amorphous InGaZnO4 of low density (5.53 g/cm³), 11 O atoms (those within 4 Å of the defect) at interstitial H (charge -1; as H on metal; nearest metals Zn at 1.8 Å, In at 1.9 Å, Zn at 2.5 Å, Ga at 2.8 Å and In at 3.1 Å)
functional: r2SCAN meta-GGA
remark: not checked against measurements; a learned potential made the glass; usually not the lowest form at this charge; without the cell's charged background, about 0.2 eV higher per unit of positive charge
average initial-state O 1s core-level binding energy shift relative to the same atoms in the defect-free structure: -0.24 eV